Simulation summary

Mn$_{6}$ZnSn [P$\bar{6}$m2, No. 187]; PBEsol (remark: not the ground state); near-Fermi-level density of states (DOS, window half-width ≈ 0.2 eV): 1.554 states/eV per atom; spin polarisation of the electronic states near the Fermi level: 50.41 %; largest local spin magnetic moment μ$_{spin}$: 1.303 μB
Mn$_{3}$Co$_{4}$Pd [P$\bar{4}$m2, No. 115]; rev-vdW-DF2; near-Fermi-level density of states (DOS, window half-width ≈ 0.2 eV): 1.929 states/eV per atom; spin polarisation of the electronic states near the Fermi level: 7.68 %; largest local spin magnetic moment μ$_{spin}$: 3.379 μB
TiTa4Fe5 [P4/mmm], +2.4% biaxial strain in the (001) plane, other dimensions held; r2SCAN (remark: doubtful); near-Fermi-level density of states (DOS, window half-width ≈ 0.2 eV): 0.643 states/eV per atom; spin polarisation of the electronic states near the Fermi level: 45.45 %; largest local spin magnetic moment μ$_{spin}$: 1.617 μB
RuRh$_{3}$Co$_{2}$ [P3m1, No. 156]; r2SCAN; near-Fermi-level density of states (DOS, window half-width ≈ 0.2 eV): 1.094 states/eV per atom; spin polarisation of the electronic states near the Fermi level: -16.44 %; largest local spin magnetic moment μ$_{spin}$: 2.066 μB
Nb3Sb2 [R-3m]; LDA+SOC; near-Fermi-level density of states (DOS, window half-width ≈ 0.2 eV): 0.682 states/eV per atom
Na$_{3}$SbTe$_{4}$ [C2/m, No. 12], with the lattice vectors of Ag$_{3}$SbTe$_{4}$; r2SCAN; near-Fermi-level density of states (DOS, window half-width ≈ 0.2 eV): 0.772 states/eV per atom
LaAuCu$_{2}$ [Cmcm, No. 63]; BLYP; near-Fermi-level density of states (DOS, window half-width ≈ 0.2 eV): 0.557 states/eV per atom; ΔE relative to Amm2: 8.01 meV/atom
TaWCSi [R3m]; PBEsol; near-Fermi-level density of states (DOS, window half-width ≈ 0.2 eV): 0.711 states/eV per atom; avg. Fermi velocity v$_{F}$: 4.321 10⁵ m/s
AuNi$_{2}$Sn$_{2}$ [Pmma, No. 51]; SCAN; near-Fermi-level density of states (DOS, window half-width ≈ 0.2 eV): 0.418 states/eV per atom
V$_{2}$MoTe$_{6}$ [C2/m, No. 12], uniaxial [100] strain of -0.75%; optB86b-vdW (remark: doubtful); near-Fermi-level density of states (DOS, window half-width ≈ 0.2 eV): 0.428 states/eV per atom
TiAg [P4/mmm]; PBEsol+SOC; near-Fermi-level density of states (DOS, window half-width ≈ 0.2 eV): 1.198 states/eV per atom
Mg$_{3}$La$_{3}$CoPd$_{2}$ [P$\bar{6}$2m, No. 189]; BLYP; near-Fermi-level density of states (DOS, window half-width ≈ 0.2 eV): 0.798 states/eV per atom
Nb$_{2}$MnIn [P4/mmm, No. 123], -1.5% biaxial (001) strain at constant perpendicular cell length; revTPSS; near-Fermi-level density of states (DOS, window half-width ≈ 0.2 eV): 0.722 states/eV per atom; avg. Fermi velocity v$_{F}$: 3.688 10⁵ m/s
MnPd [P4/mmm], +2% biaxial strain in the (001) plane; HSE06 (remark: not the ground state); near-Fermi-level density of states (DOS, window half-width ≈ 0.2 eV): 0.314 states/eV per atom; spin polarisation of the electronic states near the Fermi level: -18.55 %; largest local spin magnetic moment μ$_{spin}$: 4.377 μB; vs expt.: unstrained MnPd (CuAuI type, P4/mmm): ordered moment = 4.4 μB (for Mn, 298 K, neutron diffraction)
NaInAs [C2/m, No. 12], +1% biaxial (001) strain at constant perpendicular cell length; PBEsol; near-Fermi-level density of states (DOS, window half-width ≈ 0.2 eV): 0.104 states/eV per atom; strain energy per atom: 0.941 meV/atom; mean in-plane stress (negative in compression): 0.800 GPa
SrMnAs [P4/nmm], at 4.5 GPa; HSE06 (remark: doubtful: it relaxed to a cell whose proportions differ from the given one's by over 8%); near-Fermi-level density of states (DOS, window half-width ≈ 0.2 eV): 0.258 states/eV per atom; spin polarisation of the electronic states near the Fermi level: -94.95 %; isotropic shear modulus μ (Hill approximation): 41.32 GPa; Young's modulus (Voigt–Reuss–Hill average): 101.3 GPa; C$_{11}$: 127.4 GPa; C$_{12}$: 43.26 GPa